Calculated properties

| compound | case | theory | remark | O 1s BE shift (initial state only) vs. mean O BE of the defect-free film [eV] | initial-state oxygen 1s core-electron binding energy minus that of the same atom without the defect [eV] |
|---|---|---|---|---|---|
| amorphous Ga-Zn oxide (Ga:Zn = 2:1) | O atom (bonded to 1 Ga and 2 Zn; 3.53 Å from the defect) at an O vacancy holding two H (charge +2; as one H on metal and a hydroxyl; the missing O was bonded to 2 Ga and 2 Zn; nearest metals Ga at 1.7 Å, Ga at 2.3 Å, Zn at 2.4 Å, Zn at 2.5 Å and Ga at 3.5 Å) | r²SCAN | not checked against measurements; a learned potential made the glass; without the cell's charged background, about 0.2 eV higher per unit of positive charge; with the core hole its sign may differ | -0.55 | 0.05 |